1. gallium arsenide (GaAs), pair made of a substitutional N impurity at the As site and a substitutional O impurity at the As site, charge +1, Cs symmetry, local vibrational mode: the 3rd highest of 6, shared by the defect's N and O: DFT-r2SCAN mode kinetic energy fraction on the defect O 0.56, mode kinetic energy fraction on the defect N 0.36, angle of the mode eigenvector to a ⟨111⟩ axis at the defect's oxygen atom 19 °
2. orthorhombic hafnium oxide (HfO₂) (Pca2₁), pair made of a substitutional F impurity at the O site and a H interstitial defect, charge -2, at a 3-fold site of O, C1 symmetry, local vibrational mode: the 3rd highest of 3: DFT-r2SCAN mode kinetic energy fraction on the defect H 0.78, squared amplitude of the normalised mass-weighted eigenvector on one O atom at a distance of 2.34 Å from the defect H 0.07, squared amplitude of the normalised mass-weighted eigenvector on one O atom at a distance of 2.10 Å from the defect H 0.04
3. indium phosphide (InP), pair made of a substitutional N impurity at the P site and P on the In site, charge 0, C3v symmetry, local vibrational mode: the 3rd highest of 7 found about its light atoms: DFT-r2SCAN (remark: further local modes may be missing) mode kinetic energy fraction on the defect P 0.27, fraction of the mode's kinetic energy on one P atom 2.28 Å from the defect P (largest among 3 such atoms) 0.23, proportion of the mode's vibrational kinetic energy localised on one P neighbour 2.28 Å from the P of the defect (2nd highest of 3 such neighbours) 0.22, KE_atom/KE_mode for P at 2.28 Å from the defect P (rank 3 of 3 such atoms, largest share first) 0.18, angle of the mode eigenvector to a ⟨111⟩ axis at the defect's phosphorus atom 5 °
4. monoclinic indium gallium zinc oxide (InGaZnO₄) (P2/m), pair made of a substitutional N impurity at the O site and an In vacancy, Ga and Zn ordered in rows, charge +1, C1 symmetry, local vibrational mode: the 2nd highest of 3 found about its light atoms, an asymmetric O-N-O stretch: DFT-r2SCAN (remark: the defect has a further local mode, which wasn't calculated) mode kinetic energy fraction on the defect N 0.56, squared amplitude of the normalised mass-weighted eigenvector on one O atom at a distance of 1.39 Å from the defect N 0.19, squared amplitude of the normalised mass-weighted eigenvector on one O atom at a distance of 1.38 Å from the defect N 0.14
5. hexagonal La₂O₃, pair made of a substitutional Si impurity at the La site and a substitutional Y impurity at the La site, charge +1, C1 but nearly Cs symmetry, local vibrational mode: the highest of 4, mainly a stretch of O-Si: DFT-r2SCAN mode kinetic energy fraction on the defect Si 0.47, squared amplitude of the normalised mass-weighted eigenvector on one O atom at a distance of 1.64 Å from the defect Si 0.43, fraction of the mode's kinetic energy on an O atom 1.66 Å from the defect's Si (larger fraction of 2 such atoms) 0.06, fractional contribution to the mode's kinetic energy from the smaller contributor of 2 oxygen atoms 1.66 Å from the defect's silicon 0.02, angle of the mode eigenvector to the crystallographic c axis at the defect's silicon atom 75 °
6. bixbyite In2O3 (Ia-3), N on O's site next to Ti on In's site, charge 0, C1 symmetry, local vibrational mode: the 2nd highest of 3, mostly of atoms other than the defect's N, in a phonon gap: DFT-r2SCAN (remark: the structure may be metastable in r2SCAN) kinetic energy fraction of the mode localized on a Ti neighbor at 1.85 Å from the defect N 0.23, kinetic energy fraction of the mode localized on an In atom near the defect 0.09, squared amplitude of the normalised mass-weighted eigenvector on one O atom at a distance of 2.73 Å from the defect N 0.09, kinetic energy fraction of the mode localized on an O atom near the defect 0.06, squared amplitude of the normalised mass-weighted eigenvector on one O atom at a distance of 2.75 Å from the defect N 0.04, squared amplitude of the normalised mass-weighted eigenvector on one In atom at a distance of 2.26 Å from the defect N 0.03
7. bixbyite Y₂O₃, O self-interstitial, charge +1, C1 symmetry, local vibrational mode: the only one, mainly a stretch of O-O: DFT-r2SCAN mode kinetic energy fraction on the defect O 0.50, modal KE fraction (O neighbor, 1.35 Å from defect O) 0.49, angle of the mode eigenvector to a ⟨110⟩ axis at the defect's oxygen atom 11 °
8. magnesium oxide (MgO), substitutional N impurity at the O site, charge +4, Cs symmetry, local vibrational mode: the highest of 4: DFT-r2SCAN mode kinetic energy fraction on the defect N 0.57, fraction of the mode's kinetic energy on an O atom 1.39 Å from the defect's N (larger fraction of 2 such atoms) 0.20, fractional contribution to the mode's kinetic energy from the smaller contributor of 2 oxygen atoms 1.39 Å from the defect's nitrogen 0.20, angle of the mode eigenvector to a ⟨111⟩ axis at the defect's nitrogen atom 20 °
9. 4H-SiC (P6₃mc), pair made of a substitutional Mg impurity at the Si site and a substitutional P impurity at the C site, 4H polytype, charge +1, nearly C3v symmetry, local vibrational mode: the highest of 3, mostly of atoms other than the defect's Mg, 2-fold degenerate, in a phonon gap: DFT-r2SCAN (remark: the ground state's spin is unsure) kinetic energy fraction of the mode localized on a C neighbor at 2.48 Å from the defect Mg 0.66, fractional contribution of a nearby silicon atom to the kinetic energy of the mode (greater of 2 such contributions) 0.04, fraction of the mode's kinetic energy on a nearby Si atom (smaller contribution of 2 such atoms) 0.03
10. zinc-blende CdTe (F-43m), As on Te's site next to P on Te's site, charge +1, Cs symmetry, local vibrational mode: the highest of 4, mainly a stretch of As-P: DFT-r2SCAN mode kinetic energy fraction on the defect P 0.76, squared amplitude of the normalised mass-weighted eigenvector on one As atom at a distance of 2.31 Å from the defect P 0.22, angle of the mode eigenvector to a ⟨111⟩ axis at the defect's phosphorus atom 17 °
11. wurtzite GaN (P63mc), Be on Ga's site next to F on N's site, charge -1, C1 but nearly Cs symmetry, local vibrational mode: the highest of 4: DFT-r2SCAN (remark: may lie within the host's longitudinal optical band) fraction of the mode's kinetic energy on an N atom 1.75 Å from the defect's Be (larger fraction of 2 such atoms) 0.26, fractional contribution to the mode's kinetic energy from the smaller contributor of 2 nitrogen atoms 1.75 Å from the defect's beryllium 0.21, mode kinetic energy fraction on the defect Be 0.18, squared amplitude of the normalised mass-weighted eigenvector on one N atom at a distance of 1.83 Å from the defect Be 0.05
12. α-quartz SiO₂ (P3₂21), pair made of a substitutional S impurity at the O site and a Si vacancy, charge 0, C1 symmetry, local vibrational mode: the highest of 2, mostly of atoms other than the defect's S, in a phonon gap: DFT-r2SCAN (remark: the defect's name may not fit its relaxed structure) fractional contribution of a nearby oxygen atom to the kinetic energy of the mode (greater of 2 such contributions) 0.30, fraction of the mode's kinetic energy on an O atom 1.61 Å from the defect's S (larger fraction of 2 such atoms) 0.18, kinetic energy fraction of the mode localized on a Si atom near the defect 0.14, fractional contribution to the mode's kinetic energy from the smaller contributor of 2 oxygen atoms 1.61 Å from the defect's sulfur 0.13, mode kinetic energy fraction on the defect S 0.04, fraction of the mode's kinetic energy on a nearby O atom (smaller contribution of 2 such atoms) 0.02